Calculations on GaFeNiO4 in P4122, no. 91 with r2SCAN+U yield an electron density of states mass of 5.1 m_e, an effective density of conduction states at 300 K of 2.9e+20 per cm³, a distance to the next conduction band of its spin of 0.04 eV, a hole mass of 3.0 m_e, a hole density of states mass of 7.6 m_e and an effective density of valence states at 300 K of 5.2e+20 per cm³.